| compound | theory | remark | enthalpy change for the reaction at 298 K [kJ/mol] |
|---|---|---|---|
| gas-phase reaction Si(CH3)3(N(CH3)2) → SiH(CH3)3 + CH3NCH2 | ωB97M(2)//PBE0-D3(BJ) | not checked against measurements | 148.1 |